- In4AlN3P2 (space group R3m), (11-20) surface, 7.3 Å film: BEEF-vdW (remark: doubtful: it includes the strain energy of another functional's geometry) surface formation energy 0.36 J/m²
- Cl3TlZn (space group No. 9), neutral point defect V_Cl (site 3 of 3), 30-atom supercell: BEEF-vdW calculated largest energy gap near the Fermi level 1.726 eV, calculated energy of the lowest unoccupied state relative to the highest occupied state 0.823 eV